DFT results

According to r²SCAN, PbNb(PO4)2 (C2/m) has an unsigned on-site spin magnetic moment (Nb, w/ SOC) of 0.45 μ_B.